Simulation summary

- orthorhombic NdCrB4 (010) (Pbam): DFT-r2SCAN work function φ 3.67 eV
- hexagonal Th7Te12 (P-6): r²SCAN+rVV10 (remark: the magnetic order is undecided) largest atomic magnetic moment 0.06 Bohr magnetons, magnetisation μ0M 0.00 T, absolute DOS spin polarization at EF 18 %, energetic preference for ferromagnetism over the lowest-lying alternative ordering 9 meV per magnetic atom
- rhombohedral K4BeAs2 (R-3m): DFT-HSE06 calculated E_gap 1.51 eV
- tetragonal Ta2Be (I4/mcm): DFT-r2SCAN formation energy per atom -0.19 eV per atom
- orthorhombic silver metasilicate (P212121): DD-r²SCANH with spin-orbit coupling energy by which the lowest direct gap exceeds the band gap with the DD-r2SCANH functional 0.00 eV
- orthorhombic RaSb2O6 (Cmcm): DFT-r2SCAN magnetization M 0.00 μB/atom
- monoclinic Ba2GaGeP (P21/m): r²SCAN's bands fitted to HSE06's (with spin-orbit coupling) bandgap of the input band structure (HSE06 with SOC) 0.41 eV
- Cd5SeS4 (R3m): AMSET without the carriers' screening of phonons (r²SCAN's bands fitted to HSE06's, with spin-orbit coupling) relative contribution of polar optical phonons to electron scattering in the pure crystal at 900 K 96 %, ratio of the maximum n-type power factor along the best axis to the worst-axis power factor at the same carrier concentration (AMSET, 900 K) 1.1, (S²σ)_max along the best-performing axis (n-type, T = 900 K, AMSET) 4.5 μW/(cm K²), electrical conductivity σ calculated with AMSET for 10¹⁹ cm⁻³ electron doping at 900 K 76 S/cm, μe (n = 10¹⁹ cm⁻³, 900 K, AMSET) 48 cm²/Vs
- tetragonal ordered Cd0.8Zn0.2Te (I-4), temperature: 300: Boltzmann equation in r²SCAN+rVV10 orientation-averaged phonon thermal conductivity at room temperature from r²SCAN Boltzmann transport calculations 4.12 W m⁻¹ K⁻¹, smallest principal value of the lattice thermal conductivity tensor at room temperature from the Boltzmann transport equation with r²SCAN 3.64 W m⁻¹ K⁻¹, r2SCAN Boltzmann-transport lattice thermal conductivity anisotropy (highest/lowest direction) at room temperature 1.20, mean ratio of phonon line width to phonon frequency at room temperature (DFT-BTE, r2SCAN) 2.14 %, ratio of coherence conductivity κc to total lattice thermal conductivity κL at room temperature (BTE with the r2SCAN functional) 2.80 %
- orthorhombic NbVB3 (Cmcm): DFT-r2SCAN average volume per atom 9.2 Å^3/atom
- cubic AgAl5S8 (F-43m): DFT-r2SCAN magnetization M 0.00 μB/atom
- orthorhombic TiSnTe4 (Cmc21): HSE06+D3 calculated minimum vertical gap between the valence and conduction bands 0.49 eV, mass density 6.84 g/cm³, E_hull (compound itself excluded from the hull) 44 meV/atom